Computed values

Cu2MgCaGe2 (space group #164) was studied in r2SCAN, where its per-atom electron population of the occupied Cu(3d) states equals 9.7, its band center ε_3d − EF of occupied Cu states equals -3.49 eV, its per-atom electron population of the occupied Ge(4s) states equals 1.7, its band center ε_4s − EF of occupied Ge states equals -8.78 eV, its per-atom electron population of the occupied Ge(4p) states equals 3.9 and its band center ε_4p − EF of occupied Ge states equals -2.83 eV.